Computed values

| crystal | case | theory | remark | ΔrE for separately adsorbed species [eV] |
|---|---|---|---|---|
| step from cyclo[CCH2CH2CHCHCHCH2CH]* and O* (initial state) to cyclo[CCH2CH2CCHCH2CHCH]* and OH* (final state) on the Ir(100) facet | - | RPBE//rev-vdW-DF2 | not checked against measurements | -0.15 |
| H2* → 2 H* on Rh(211) with 2.2 nm⁻² of preadsorbed hexafluoroacetylacetonate | 1.78 nm² cell, hfac: hexafluoroacetylacetonate | optB88-vdW//rev-vdW-DF2 | not checked against measurements; it may split as it lands; the layer rearranges into a lower form than its reference; the search may have missed a lower arrangement of the layer | -0.56 |
| HCOOH* dissociation into HCO* and OH* on Ru(0001) with 2.0 preadsorbed CH2CHCHCH2 per nm² | lateral cell area: 1.02 nm² | r2SCAN+rVV10//rev-vdW-DF2 | not checked against measurements; an adsorbed state may be short-lived | -0.61 |
| the reaction HCOOH* → CHOH* + O* on Mo(110) precovered with 2.3 acac per nm² | 1.75 nm² cell, acac: acetylacetonate | optB88-vdW//rev-vdW-DF2 | not checked against measurements; the layer has a lower arrangement that the search missed | -1.38 |
| hydrogen transfer from cyclo[CH2CH2CH2CH2CH2CH2CH2CH]* to the mixed Al–Cu-terminated η2-CuAl(001) surface (axes b < c < a), giving cyclo[CH2CH2CH2CH2CH2CH2CHCH]* + H* | - | r2SCAN+rVV10//rev-vdW-DF2 | not checked against measurements | 0.30 |
| reaction AlH(iPr-amd)* → Al(iPr-amd)* + H* on Al-terminated NiAl(100) | iPr-amd: N,N'-diisopropylacetamidinate | rev-vdW-DF2 | this method puts whole depositions too far uphill | 0.04 |